formula	symmetry	system	functional	remark	relaxed work of separation W$_{sep}$ in the 1×1 surface cell (both surfaces combined) [J/m^2]	rigid decohesion energy (sum over both surfaces, no relaxation) [J/m^2]	maximum traction under rigid separation (estimated at the PBEsol peak-traction opening) [GPa]
cobalt	P6$_3$/mmc	cleavage fracture on (10$\bar{1}$0) planes, cleaved between atomic layers spaced 1.42 Å apart	RPBE on rescaled PBEsol geometries	not checked against measurements	4.05	4.11	29.0